DFT results

## Cr3Ge in #223, Co(Ge) defect, 1 in 8
HSE06 hybrid DFT results
density of states within about 0.4 eV of the Fermi energy: 0.575 states/eV per atom

## Ga2PtIrBa in #129
r2SCAN meta-GGA results
density of states within about 0.4 eV of the Fermi energy: 0.428 states/eV per atom

## Zn2CuPd in #123
DFT (PBEsol) results
density of states within about 0.4 eV of the Fermi energy: 0.320 states/eV per atom

## Co3RuSr2Ge4 in #21
HSE06 hybrid DFT results
density of states within about 0.4 eV of the Fermi energy: 0.283 states/eV per atom

## Hf2Zr3Sb3 in P63/mcm, neutral Sb-on-Zr antisite, 32-atom cell
DFT (PBEsol) results
density of states within about 0.4 eV of the Fermi energy: 0.638 states/eV per atom

## Ni6InSb in P4/mmm, Mn substituting for Ni (next to 4 In and 8 Ni), 1 in 24
r2SCAN meta-GGA results
density of states within about 0.4 eV of the Fermi energy: 0.600 states/eV per atom
spin polarization around the Fermi energy: -10.91 %
total magnetization of the cell: 5.147 Bohr magnetons
maximum spin magnetic moment on a single atom: 3.862 Bohr magnetons

## Sc2CuGa2 in P4/mbm, neutral Sc vacancy, 30-atom cell
HSEsol results
density of states within about 0.4 eV of the Fermi energy: 0.537 states/eV per atom

## PtSnGe in #216
AM05 results
density of states within about 0.4 eV of the Fermi energy: 0.387 states/eV per atom